Computed values

We ran WC on ordered K<sub>0.5</sub>Na<sub>0.5</sub>GaO<sub>2</sub> (P-1, No. 2) and found that its computed band gap is 2.90 eV.